First-principles data

* Ta5Mo4 [I4/mmm, #139], (100) surface, thickness t = 4.8 Å: HSE06 theoretical band gap 0.00 eV
* Au3CuIn [P2_1/c, #14], (001) surface, thickness t = 12.5 Å: HSE06 theoretical band gap 0.00 eV
* IrNi2Ge [P4/mmm, #123], Cu on the Ir site, 1 of 8 replaced: HSE06 density of states within about 0.4 eV of the Fermi level 0.411 states/eV per atom
* Sr2B2S5 [P1, #1], Ba on the Sr site (8-fold site), 1 of 8 replaced: DD-r2SCANH theoretical widest gap near the Fermi level 4.723 eV, theoretical gap between filled and empty levels 4.723 eV
* MgSn2O3 [Pmm2], sheet, 1 layer: r2SCAN+D3(BJ) (remark: doubtful) electron affinity 1.51 eV
* Ga2AlP2Sb [Cm, #8], (010) surface, thickness t = 8.0 Å: HSE06 theoretical band gap 1.73 eV
* CdSe [P4_2/mnm, #136], (110) surface, thickness t = 7.9 Å: r2SCAN+D3(BJ)-ATM+SOC (remark: doubtful: it includes the strain energy of another functional's geometry) surface energy 0.40 J/m2
* Sc3Rh2Al [P4/mmm, #123], (110) surface, thickness t = 9.1 Å: r2SCAN surface energy 1.58 J/m2
* BN [F-43m]: r2SCANh theoretical widest gap near the Fermi level 5.752 eV, theoretical gap between filled and empty levels 5.752 eV [observed: band gap 6.0 eV (cubic (zincblende), indirect)]
* TaMoN2 [P2, #3]: PET-OMAD-S (machine-learned potential) volume 10.3 Å³/atom
* La2LuScO6 [P3m1, #156], (11-20) surface, thickness t = 7.4 Å: r2SCAN ionization potential 4.30 eV
* Nb5Sn [Cmmm, #65]: PBEsol (remark: without LO-TO splitting) highest zone-center phonon 251 cm-1
* RbAuSeS2 [C2/c, #15], (100) surface, thickness t = 12.1 Å: MVS (remark: doubtful: the cells may differ in a second way, such as a distortion that only some of them made, so their differences needn't come from the stated change) ionization potential 5.26 eV
* Ba2Rh2Zn [R-3m, #166]: LDA (remark: doubtful: it includes the strain energy of another functional's geometry) formation energy -0.15 eV/atom
* In4GaP4Sb [Imm2, #44], (010) surface, thickness t = 6.3 Å: HISS+SOC theoretical band gap 0.33 eV
* Y3AlSe2 [Immm, #71], (001) surface, thickness t = 6.3 Å: r2SCAN+rVV10 (remark: doubtful: the average over energy may be far from the value at the Fermi level itself, and can even change the other way) density of states within about 0.2 eV of the Fermi level 0.371 states/eV per atom